Calculations on a sheet of HfTaTe4 with PBE yield a density of electronic states g(E) within roughly 0.4 eV on either side of the Fermi level of 0.486 states/eV per atom.
With r2SCAN+D3(BJ), we obtain for a sheet of SnSSe (P6₃mc) (2 layers) a cleavage energy E_cl of 0.31 J/m².
Calculations on the (010) face of AlY₃O₆ (Cm) (6.9 Å film) with PBEsol yield a computed band gap E_g of 3.09 eV.
With PET-OMat-S (machine-learned potential), we obtain for ZnCdPbSn₂Se₅ (Cm) a highest Gamma-point phonon wavenumber of the calculated cell of 170.4 cm⁻¹.
Calculations on the (110) face of Mn₂CoFe (F4̄3m) (4.0 Å film) with r2SCAN+rVV10 yield a vacuum work function of 4.40 eV.
With PBE, we obtain for AlTaCSi (R3m) a density of electronic states g(E) within roughly 0.4 eV on either side of the Fermi level of 0.274 states/eV per atom.
Calculations on Hf2Nb4C5 (C2) with PET-OMat-S (machine-learned potential) yield an incompressibility of 222 GPa.
With r2SCAN, we obtain for a F-for-O substitution (FO) (next to 2 Ru and 1 W) in WRuO₅ (Amm2) (5% F) a density of electronic states g(E) within roughly 0.4 eV on either side of the Fermi level of 0.216 states/eV per atom.
Calculations on MoSiC2 (P3m1) with PBEsol yield a density of electronic states g(E) within roughly 0.4 eV on either side of the Fermi level of 0.480 states/eV per atom.
Calculations on the (001) face of rock salt HfC (Fm3̄m) (20.9 Å film) with PBE yield an average nearest-neighbor distance of 2.291 Å, a slab thickness between the outermost nuclei of 18.62 Å and a smallest interatomic separation of 2.222 Å.
Calculations on the (11-20) surface of Ti2CN (R-3m) (9.0 Å film) with PBEsol yield a density of electronic states g(E) within roughly 0.2 eV on either side of the Fermi level of 0.450 states/eV per atom.
With r2SCAN+D3(BJ)-ATM, we obtain for the (100) surface of K5Ba2Sb3 (I4/mmm) (11.6 Å film) an E_vac − E_VBM of 2.50 eV.